DFT (PBE) predicts that a (010)-oriented In₂SnSiO₇ surface (space group Cm, no. 8) (13.3 Å slab) has an IP of 6.77 eV.

DFT (LDA) gives germanium incorporated on the indium sublattice (next to 1 As and 3 Sb) in In₂AlAsSb₂ (space group P3m1, no. 156) (ε_biaxial = +2%, strain plane (0001) in the ordered-cell basis, doping level 1/8) a computed HOMO-LUMO gap of 0.000 eV.

optB88-vdW predicts that a free-standing 2D crystal of ScHO₂ (space group Cmc2₁, no. 36) (2 monolayers) has an IP of 5.57 eV.

PBE0@PBE gives a (10-10)-oriented wurtzite zinc sulphide surface (13.3 Å slab) an IP of 7.23 eV. When ZnS (phase not stated) is measured, the ionisation energy is 7.6 eV.

DFT (LDA) predicts that a (10-10)-oriented NiAs-type chromium antimonide surface (7.0 Å slab) (remark: doubtful: a reported test of magnetic order or of stability may not show what is said of it) has a magnetization M of 1.51 μB/atom.

PBE+D3(BJ)+SOC gives GaAl₃B₂As₄P₂ (space group Cm, no. 8) (remark: doubtful: it includes the strain energy of another functional's geometry) a formation enthalpy of -0.20 eV atom⁻¹.

LAK gives RhCo₃ (space group P-6m2, no. 187) a magnetization M of 1.55 μB/atom.

DFT (LDA) predicts that a (11-20)-oriented Ga₂AlAs₃ surface (space group P3m1, no. 156) (10.1 Å slab) has an E_vac − E_CBM of 4.39 eV.

DFT (PBEsol) predicts that the (001) face of zirconium titanate (ZrTiO₄) (space group P2/c, no. 13) (10.2 Å slab) has an IP of 6.14 eV.

DFT (r2SCAN) predicts that cadmium incorporated on the copper sublattice (next to 3 Al and 9 Cu) in Co₄Cu₃Al₇ (space group P3m1, no. 156) (16.7% Cd doping) has a DOS near EF (about ±0.4 eV) of 0.437 states/eV per atom, a spin polarization near EF of -29.57 %, a total magnetization of the cell of 8.956 Bohr magnetons and a largest single-site spin moment (m_max) of 1.588 Bohr magnetons.

DFT (LDA) gives In₄Te₂SeS (space group Pm, no. 6) a computed E_gap of 0.16 eV.

DFT (PBEsol) gives a (11-20)-oriented SrCuSb surface (space group P6₃/mmc, no. 194) (4.5 Å slab) an IP of 3.89 eV.

DFT (r2SCAN) predicts that the (110) face of aluminum arsenide (AlAs) (8.1 Å slab) (remark: doubtful: it includes the strain energy of another functional's geometry) has a surface energy γ of 0.85 J/m2.

LAK gives the (11-20) surface of O3-type NaCrS2 (space group R-3m) (7.1 Å film) a magnetization M of 0.75 μB/atom.

rev-vdW-DF2 predicts that a neutral hydrogen interstitial in rock-salt vanadium carbide (space group Fm-3m, no. 225) (supercell of 32 atoms, under vanadium-rich conditions) (remark: doubtful: it includes the strain energy of another functional's geometry) has a formation enthalpy of 1.78 eV.

DFT (LDA) gives Ge substituting for Al in AlB3N4 (space group Pm) (1 in 4) a total magnetization of the cell of 1 Bohr magnetons and a largest single-site spin moment (m_max) of 0.402 Bohr magnetons.

PW91 predicts that oxygen incorporated on the nitrogen sublattice (next to 6 Nb) in Nb₂WCN₂ (space group P3m1, no. 156) (1 in every 8 substituted) has a DOS near EF (about ±0.4 eV) of 0.129 states/eV per atom.

DFT (PBE) predicts that a (100)-oriented Hf₃SiO₈ surface (space group Cmmm, no. 65) (9.9 Å slab) (remark: doubtful: it includes the strain energy of another functional's geometry) has a surface energy γ of 1.16 J/m2.

revPBE gives a (001)-oriented HT-clinoenstatite magnesium metasilicate surface (9.9 Å slab) (remark: doubtful: it includes the strain energy of another functional's geometry) a surface energy γ of 0.96 J/m2.

DFT (PBEsol) predicts that a free-standing 2D crystal of Pt₄Se₃STe₄ has an electron effective mass of 1.96 m0.

PBE+D3(BJ) predicts that a (11-20)-oriented CdZnS₂ surface (space group R3m, no. 160) (3.9 Å slab) has a computed E_gap of 2.44 eV.

r²SCAN+D3(BJ)-ATM predicts that W₃GeSi₅ (space group Fmm2, no. 42) has a DOS near EF (about ±0.4 eV) of 0.114 states/eV per atom.

r²SCAN+rVV10 predicts that a (0001)-oriented ScInO₃ surface (space group R-3, no. 148) (14.2 Å slab) has a computed direct band gap of 3.494 eV.

BLYP gives the (110) face of cadmium oxide (CdO) (space group Fm-3m, no. 225) (5.0 Å slab) a vacuum work function of 4.76 eV.